Fe2Co5Ni in I4/mmm
functional: PBEsol+SOC
computed band gap: 0.00 eV

GaAl3N2P2 in P3m1
functional: PBEsol
formation energy: -0.54 eV per atom